DFT results

| compound | space group | theory | result |
|---|---|---|---|
| Sr$_3$YAu$_4$Al$_4$ | Pm, no. 6 | r2SCAN | mean distance from Sr to its 16 nearest neighbours 3.470 Å; mean distance from Y to its 16 nearest neighbours 3.407 Å |
| Ba$_2$SrAu$_3$In$_9$ | Fmm2, no. 42 | r2SCAN | mean distance from Sr to its 16 nearest neighbours 3.726 Å |
| Sr2CeAu6Ge6 | Fmmm | PBEsol | mean distance from Sr to its 16 nearest neighbours 3.415 Å |